Computed values

WTiO4 (Cmmm) | PBE | ΔHf: -2.39 eV atom⁻¹
MgZn2O3 (Cmc21), Cmc21 order with 56% unlike pairs | PBE | ΔHf: -1.85 eV atom⁻¹